Computed values

Q: What does r²SCAN give for Mo2Tc5Ge2 (space group P3m1)?
A: The total magnetic moment per atom is 0.00 μ_B/atom.

Task: estimate the r²SCAN result for LiSb3O8 (space group P21/c).
Answer: total magnetic moment per atom 0.00 μ_B/atom

Q: What does r2SCAN with the coupling to phonons give for Cu3ZnS4 (copper zinc sulfide) (space group P-43m)?
A: The r2SCAN Sommerfeld coefficient is 23.27 mJ/(mol K²).

Q: What does r2SCAN+rVV10 give for In3SnO6 (indium tin oxide) (space group Ia-3)?
A: The difference in %R between polarizations (λ = 633 nm) is 0 points, the ⟨ε_2^inter⟩ (λ = 800–2500 nm) is 1.7, the spectrally averaged (700–1350 nm) volume-normalised absorption of a small nanosphere in water is 40.7 μm² per μm³ and the spectrally averaged (400–700 nm) volume-normalised absorption of a small nanosphere in water is 2.8 μm² per μm³.